Computed values

Formula  Symmetry  System  Method  Remark  Result
krypton (Kr)  #225  -  LDA  doubtful  hole effective mass m_h* harmonically averaged over directions 2.691 m0
tetrabromosilane (SiBr4)  #217  at 1 GPa  r²SCAN  -  hole effective mass m_h* harmonically averaged over directions 1.374 m0
barium lead oxide BaPb5O6  #12  -  r²SCAN  doubtful  hole effective mass m_h* harmonically averaged over directions 0.740 m0
PdS6Br2  #2  uniaxially strained by -0.5% along [001]  rev-vdW-DF2  -  hole effective mass m_h* harmonically averaged over directions 1.224 m0; strain energy per atom 0.050 meV/atom; applied uniaxial stress (σ > 0 for tension) -0.102 GPa
CS14  #166  at 3 GPa  mBEEF  -  hole effective mass m_h* harmonically averaged over directions 2.719 m0
C22H12Se2  #1  -  LDA  -  hole effective mass m_h* harmonically averaged over directions 1.538 m0
ordered Mo0.25W0.75S1.75Te0.25  #156  -  TM  -  hole effective mass m_h* harmonically averaged over directions 1.180 m0
KNaMnH6  P42/mmc  -  LDA  -  hole effective mass m_h* harmonically averaged over directions 1.687 m0; largest local spin magnetic moment μ_spin 2.979 μ_B; configurational energy (F-43m ordering taken as zero) 2.207 meV/atom
Cs2AsGeH  P21/m  -  r²SCAN+rVV10  doubtful  hole effective mass m_h* harmonically averaged over directions 0.543 m0
ordered NaSe0.5S0.5  #186  -0.8% isotropic strain within the (10-10) plane  vdW-DF2  doubtful  hole effective mass m_h* harmonically averaged over directions 0.780 m0
LuScH4F2  #139  -  GGA-PBEsol  -  hole effective mass m_h* harmonically averaged over directions 0.601 m0
RbSr2BiO5  Immm  -  r²SCAN  doubtful  hole effective mass m_h* harmonically averaged over directions 2.629 m0